V_Ge^× in RhPdCaGe2 [I-4m2] (25-site supercell, all Δμ = 0 relative to the elemental phases) was studied in HSE06 (remark: doubtful: it includes the strain energy of another functional's geometry), where its defect formation energy equals 2.04 eV.
Au_Cu^× (next to 1 Cu, 1 In and 6 Sn) in Sn6InCu3Au2 [Cm] (36-site supercell, all Δμ = 0 relative to the elemental phases) was studied in HSE06 (remark: doubtful: it includes the strain energy of another functional's geometry), where its defect formation energy equals -0.25 eV.
A neutral Au vacancy in Ni3AuO [Pm-3m] (35-atom cell, from the pure elements) was studied in r²SCAN+rVV10, where its defect formation energy equals 2.11 eV.
Within vdW-DF2, a neutral Sb vacancy (site 4 of 4) in In7AlSb8 [Amm2] (32-atom cell, from the pure elements) (remark: doubtful: it includes the strain energy of another functional's geometry) is found to have a defect formation energy of 1.25 eV.